DFT results

LaMgGeBr [R-3m] by r²SCAN+rVV10 → splitting of the top two valence bands 0.00 eV
AlSbO4 [Cmmm] by DFT (r2SCAN) → splitting of the top two valence bands 0.60 eV